Simulation summary

SrZn3Ga [I4mm] / DFT (PBEsol) / mean atomic volume 20 Å³ per atom
ordered Mg0.6Hg0.4Te [R3m] / HSE06 hybrid DFT / mean atomic volume 34 Å³ per atom